First-principles data

| Formula | System | Method | Remark | Binding energy Eb of the chlorine 2p3/2 level with respect to the vacuum level of the surface without adsorbates (calibrated to one measured line) [eV] |
|---|---|---|---|---|
| amorphous HfO2 with 6.7 OH groups/nm² | Cl atom (bonded to S; accepting an H bond from O; one of 2 alike) of intact adsorbed SOCl2, coverage = 0.84/nm2 | HSE06 ΔSCF on r2SCAN+rVV10 geometries | its lab check passed, but had no case like this; one small patch, and a learned potential made the glass; at best metastable, as a reacted form is lower; less sure, as electrons probably drifted into a level that the hole pulls down | 204.63 |